First-principles data

According to DFT (LDA), an α-In2Se3-type monolayer of Ga2S3 at the transition state of uniform reversal with its dipole like the polar form's (the polar form is taken with its fourfold metal below and sixfold above, in an applied vertical field D/ε0, positive upward, atoms held fixed) (remark: not checked against measurements) has a ΔE vs. polar phase (field of 2 V/nm) of 109.71 meV per 5-atom cell.
According to rev-vdW-DF2, Rh(cyclo[CCH2CH2CHCHCH2CH2CH])(EtCp) adsorbed on Rh(211) (remark: this method missed its lab check) has a formation energy with Rh(s), CH4(g) and H2(g) as reference states of 11.93 eV.
According to PBE0-D3(BJ)/SMD//B3LYP-D4, the reaction of the HF2⁻ ion with GeH(SiH3)(OH)-H (a cluster model of SiGe) in water that breaks the Ge-H bond (associative pathway, 3 additional explicit waters, etchant concentration 1 mol/L) (remark: this method missed its lab check; ωB97M-V's barriers for Ge and SiGe are far above those from measured etch rates) has a Gibbs free energy of activation ΔG‡ at 25 °C for the greatest climb from the reactants or any previously reached minimum of 113.9 kJ/mol and a lg(k/s⁻¹) per bond from Eyring theory at 25 °C and c(etchant) = 1 mol/L of -7.2.
At the transition-state theory on optB88-vdW//r2SCAN+rVV10 level, the reaction O-H* + Mo(NMe2)4 → O-Mo(NMe2)3* + HNMe2 (Mo(NMe2)4 = tetrakis(dimethylamido)molybdenum) at a full inhibitor layer of acetic acid (bound by AcOH + OH* → C2H3O2* + H2O; 3.4 per nm²), less one molecule per cell, on amorphous SiO2 surface with an OH density of 4.1 nm⁻² (1.45 nm² surface unit cell, gas-phase pressure of 10 Pa) (remark: not checked against measurements; from a constrained structure, not a true saddle; one patch of a glass that a learned potential made; the slab has a lower form; with estimated vibrations) shows an Arrhenius activation energy for reaction from the adsorbed state (250 °C) of 0.05 eV, a log10[k(250 °C)/s⁻¹] for the adsorbed precursor state reacting of 12.6, a log10 of the backward rate constant (s⁻¹) at 250 °C of 4.8 and a log10 of the reactive uptake coefficient at 250 °C of -1.0.
At the rev-vdW-DF2 level, Sn(NMe2)4 adsorbed on bare NiSi(010), in the setting Pnma, whose b is the shortest axis (associative (non-dissociative) adsorption at 0.44 nm⁻²) (remark: the thin slab distorts; the surface is metastable, as it has a lower form; at best metastable, as a reacted form is lower in r2SCAN+rVV10) shows a shortest interfacial N-Ni bond, adsorbate N to substrate Ni of 2.02 Å.
At the PBEsol + Boltzmann transport with a constant mean free path level, YPd (Cmcm, orthorhombic) (DFT-r2SCAN optimised structure, a0 < c0 < b0) (remark: not checked against measurements) shows a transverse orbital magnetoresistance Δρ/ρ at Bλ = 100 T nm (averaged over three axes) of 0.63 %, a transverse orbital magnetoresistance Δρ/ρ at Bλ = 1000 T nm (averaged over three axes) of 23 %, an ordinary (orbital) longitudinal magnetoresistance averaged over three axes at a field–mean-free-path product of 100 T nm of 0.32 % and an ordinary (orbital) longitudinal magnetoresistance averaged over three axes at a field–mean-free-path product of 1000 T nm of 13 %.
At the DD-r2SCAN level, substitutional Cu on the Zr site (CuZr) in monoclinic zirconia (lowest formation energy configuration for each q) (remark: the spin is unsure; not checked against measurements) shows a relaxation volume in charge state -1 with the Fermi level at the valence band maximum of -1.8 Å³, a ΔV_rel (q = -1, EF = EC) of -2.1 Å³, a strain derivative of the defect formation energy, dE_f/dε, for biaxial tension in the (001) plane, q = -1, EF at the VBM of -16 meV/% and a dE_f/dε (uniaxial stress ∥ [100], tensile ε > 0, q = -1, EF = E_VBM) of 7 meV/%.
At the r2SCAN+rVV10//PBE0-D3(BJ) level, the gas-phase reaction AlH2Cl → AlHCl + H (remark: not checked against measurements) shows a reaction enthalpy ΔrH at T = 298 K of 333.0 kJ/mol.
At the r2SCAN ΔSCF on HSE06+D3(BJ) geometries level, an O atom (bonded to 2 Si at 1.62 to 1.63 Å with an angle of 124°; 6.4 Å into the amorphous SiO2 from the interface) in a stack of a-SiO2 on monolayer MoS2 (remark: atoms' shifts narrowly missed their lab check; one small model of the interface) shows an O 1s core-level shift with respect to the mean binding energy in the a-SiO2 interior of -0.05 eV.
At the PBE0-D3(BJ)/SMD//B3LYP-D4 level, the aqueous oxidation of the Si-H bond of Si(SiH3)3-H (a cluster model of silicon) by H2O2 with HF (3 additional explicit water molecules, 1 M preassociated etchant, single-step oxidation) (remark: this method missed its lab check; B3LYP-D4 and ωB97M-V disagree, so the saddle may be misplaced) shows a Gibbs free energy of activation ΔG‡ at 25 °C for the greatest climb from the reactants or any previously reached minimum of 129.9 kJ/mol and a log10 of the pseudo-first-order Eyring rate constant per bond in s⁻¹ at 25 °C and 1 mol/L preassociated etchant of -10.0.
According to HSE06+rVV10 on r2SCAN+rVV10 geometries, Mn adatom on a free-standing 1T-PtS2 monolayer containing a single top-layer S vacancy (adatom arriving from the upper side, at its relaxed position, 47-atom periodic layer) has a HOMO energy relative to the vacuum level on the atom's side of -6.44 eV and a LUMO energy referenced to vacuum at the atom-bearing face of -4.57 eV.
At the r2SCAN on HSE06 geometries level, a Ge–vacancy defect pair (GeGa–VGa) in gallium nitride (charge 0, spin 1, about C1 symmetry, nucleus: Ga with 4 N at 1.92 to 1.95 Å, 1.92 Å from the atom with the most spin, the lower in isotropic coupling's size of 2 such) (remark: the isotropic part lacks core polarization; in a test radical the isotropic part was over 25% off the all-electron value) shows an A_iso(⁶⁹Ga) of -51.7 MHz and a Ga-69 dipolar hyperfine constant A_dip (A∥ = A_iso + 2A_dip) of 0.60 MHz.